Simulation summary

PBE predicts that Ga_Si in α-quartz SiO2 (16.7% Ga-doped) has a total spin magnetic moment of the cell of 1 Bohr magnetons and a largest local magnetic moment (spin contribution) of 0.234 Bohr magnetons.
r²SCAN predicts that Ni_Cu in InCuPI (space group I2_12_12_1) (1 in every 8 substituted) (remark: doubtful) has a total spin magnetic moment of the cell of 1 Bohr magnetons and a largest local magnetic moment (spin contribution) of 0.690 Bohr magnetons.